First-principles data

1. Cs3Ca2Cl7 in I4/mmm: r²SCAN bulk modulus B 22 GPa
2. MnAl5 in P-62m: r²SCAN bulk modulus B 78 GPa